Q: What does r²SCAN+rVV10, from the elastic constants give for AgTaRb2Po4 [No. 5]?
A: The longitudinal sound speed of a polycrystal is 1.89 km/s, the shear sound speed of a polycrystal is 0.90 km/s and the Debye temperature from the elastic constants is 85 K.

Q: What does PBE give for sulvanite Cu3NbSe4 [P-43m]?
A: The net magnetic moment is 0.00 μB per atom.

Q: What does r²SCAN+rVV10 give for CoCsCl4 [No. 2]?
A: The volume is 25.3 Å³ per atom.

Q: What does HSE06 give for LiNdO2 [Pmmn] (remark: 4f levels left out)?
A: The computed least direct gap is 3.90 eV.

Task: estimate the GW (G0W0@HSE06) result for Ba7O12 [No. 63].
Answer: computed band gap 4.37 eV

Q: What does HSE06 give for TlCs3PoS [No. 31]?
A: The computed least direct gap is 2.26 eV.

Task: estimate the PBE result for Ni3Zr [No. 166].
Answer: formation energy -0.47 eV per atom

Q: What does PBE give for TaFe2Si [No. 225]?
A: The net magnetic moment is 0.00 μB per atom.

Q: What does PBE give for CrAgTeO6 [No. 149]?
A: The density is 5.54 g/cm³, the energy above competing phases is 118 meV/atom, the cohesive energy is 4.12 eV/atom and the states at Fermi level is 0.22 per eV per atom.

Task: estimate the r²SCAN+rVV10 result for defect chalcopyrite CdAl2Te4 [I-4].
Answer: formation energy -0.55 eV per atom

Q: What does r2SCAN give for Lu2Fe3Si [P63/mmc]?
A: The net magnetic moment is 0.00 μB per atom.

Q: What does r2SCAN give for Mo2Ta2K3O12 [No. 99]?
A: The net magnetic moment is 0.02 μB per atom.

Task: estimate the r2SCAN result for ZnNH [Pmn21].
Answer: volume 11.2 Å³ per atom

Task: estimate the r2SCAN result for WCuO3F2 [No. 11].
Answer: strongest hopping in the frontier d bands 0.043 eV, spread of the frontier d orbitals' levels 0.00 eV, width of the frontier d band 0.55 eV and dimensions in which the strong hoppings join the ions 3

In experiments on CaZn2As2 (P-3m1), the density is 5.06 g/cm³ (CaAl2Si2 type, X-ray density, X-ray diffraction).
Q: What does r2SCAN give for CaZn2As2 [P-3m1]?
A: The density is 5.12 g/cm³ and the cohesive energy is 2.96 eV/atom.

Q: What does r2SCAN give for BeP2O6 (beryllium polyphosphate) [No. 192]?
A: The electronic permittivity by r2SCAN is 1.86.

Task: estimate the PBE result for MnSbSe2I [C2/m].
Answer: net magnetic moment 0.00 μB per atom

Experimentally, (NS2)(AsF6) (phase not stated) has a formation enthalpy of -1413.8 kJ/mol (298 K, fluorine reaction calorimetry).
Task: estimate the r²SCAN+D4 result for (NS2)(AsF6) (dithionitronium hexafluoroarsenate) [No. 12].
Answer: formation energy -1.54 eV per atom

Q: What does r2SCAN give for MgHfO3 (magnesium hafnate) [No. 148]?
A: The net magnetic moment is 0.00 μB per atom.

Task: estimate the DD-r²SCANH with spin-orbit coupling result for WVNaO6 [No. 8].
Answer: excess of the least direct gap over the band gap by DD-r2SCANH 0.02 eV

Q: What does r2SCAN give for AgCmO2 [No. 166]?
A: The formation energy is -2.23 eV per atom.

Task: estimate the r2SCAN result for CrMnLiCl6 [No. 146].
Answer: bipolar splitting 0.55 eV

In the lab, Zr2Si (I4/mcm) shows a density of 5.96 g/cm³ (C16 tetragonal).
Task: estimate the r2SCAN result for Zr2Si (dizirconium silicide) [No. 140].
Answer: density 6.01 g/cm³, cohesive energy 6.18 eV/atom and states at Fermi level 0.44 per eV per atom

Q: What does r²SCAN+rVV10 give for CdSi4P4Cl2 [No. 164]?
A: The bulk modulus is 37 GPa.